A sheet of Ge2CO2 was studied in PBE+D3, where its ionization potential equals 7.8 eV.